Computed values

Compound; System; Theory; Remark; Minimum single-hop barrier [eV]
an extra P atom in amorphous Ru50Zr50; relaxed from the largest voids, mean over sites; PBEsol on r2SCAN geometries; "the same calculation in r2SCAN missed its lab check; a learned potential made the glass; single hops understate the barrier to diffusion"; 0.75